DFT results

4H-silicon carbide (P6_3mc, #186), C self-interstitial paired with a substitutional vanadium impurity at the Si site, 4H polytype, quasi-cubic silicon site, +2 charge state, spin-1/2, approximately Cs symmetry
functional: PBEsol on HSE06 geometries
net spin magnetization summed over all C sites: 0.53 electrons
net spin magnetization summed over all Si sites: 0.18 electrons
net spin magnetization summed over all V sites: 0.29 electrons

C (Fd-3m), Mg on C's site next to Si on C's site, charge -1, spin 1/2, about Cs symmetry
functional: DFT-HSE06
net spin magnetization summed over all C sites: 0.96 electrons
net spin magnetization summed over all Mg sites: 0.03 electrons
net spin magnetization summed over all Si sites: 0.02 electrons